Calculated properties

- Ag3CuSe2 (R32): SevenNet-l3i5 (machine-learned potential) atomic volume 22 Å³/atom
- vacancy-ordered double perovskite Cs2TeCl6 (Fm-3m): GW (G₀W₀@PBEsol) calculated minimum direct band gap 4.446 eV
- B2LiNaP4Rb4 (Cm): SevenNet-l3i5 (machine-learned potential) (remark: without LO-TO splitting) highest Γ-point phonon frequency 1072 cm⁻¹
- NaClF (I4/mmm), -0.8% biaxial strain in the (110) plane: mBEEF electron band mass 1.16 m_0
- CuS3Sn (R-3): rev-vdW-DF2 atomic volume 21 Å³/atom
- Li2PbF6 (lithium hexafluoroplumbate) (R3): PBEsol (remark: doubtful) direction-averaged hole mass m_h (harmonic mean) 5.388 m_0
- Co2Ni4PdRu (P-4m2): SevenNet-l3i5 (machine-learned potential) formation energy per atom 0.1 eV per atom
- BrClMg4P2 (I-4): MACE-MPA-0 (machine-learned potential) formation energy per atom -0.9 eV per atom